Calculated properties

At the r2SCAN level, Be5Cu12PbGe6Se24 [C2] shows a net spin moment of 0.0 Bohr magnetons per atom.

According to r2SCAN, the (01-13) surface of SrMgSbI [P3m1] has a γ_surf of 0.3 J/m2.

At the the study of a defect (r2SCAN, along one configuration coordinate) level, S-site P in ScZnCsSeS2 [Cmc21] shows an acceptor emission bandwidth at RT of 0.43 eV and a defect electron-phonon coupling strength (Huang-Rhys S) of 22.6.

At the r2SCAN level, Sr8O9 [R-3m] shows a D_calc of 4.84 g/cc, a decomposition energy ΔE_d (compound minus competing phases) of 71 meV/atom and a cohesive energy of 5.10 eV/atom.

At the r2SCAN level, Zn4Ni12Tm6C [Im-3m] (ISPIN = 1) shows a D_calc of 10.05 g/cc and a Fermi-level density of states of 0.351 per eV per atom.

According to r2SCAN+rVV10, Zr4HfSc7Ba4AsS23 [P1] has a bulk modulus B of 46 GPa.

According to r2SCAN, the neutral Ge vacancy in LaGeBO5 stillwellite [P31] has a vacancy-induced Δμ_tot of 2 Bohr magnetons.

According to r2SCAN, Y2Ge5 [Immm] has a D_calc of 6.10 g/cc, a decomposition energy ΔE_d (compound minus competing phases) of 41 meV/atom, a cohesive energy of 4.50 eV/atom and a Fermi-level density of states of 0.34 per eV per atom.

According to r2SCAN, the neutral Ti vacancy in Rh2CoTi [P4/mmm] (Ti-rich conditions) has a defect formation enthalpy ΔH_f of 4.4 eV.

According to r2SCAN+rVV10, Ga17In18MnAs35Se [Pm] has a maximum local magnetic moment of 4.13 Bohr magnetons.

At the r2SCAN level, Zr24CaNa9N36 [Pm] shows a bulk modulus B of 133 GPa.

According to r2SCAN, TiZrHfN3 [P3112] has a V/N of 11 Å³/atom.

At the r2SCAN level, an Au4Cu5Si(100) slab [Cmmm] shows a γ_surf of 1.2 J/m2.

At the r2SCAN+rVV10 level, the neutral Te vacancy in Ba3KSbTe2 [Cc] shows a vacancy-induced Δμ_tot of 0.00 Bohr magnetons.

At the HSE06 level, GaInAuAgO4 [Pmma] shows a V/N of 13 Å³/atom.

According to HSE06, Al8V7O28B [P1] has a ΔE_f of -2.8 eV/atom.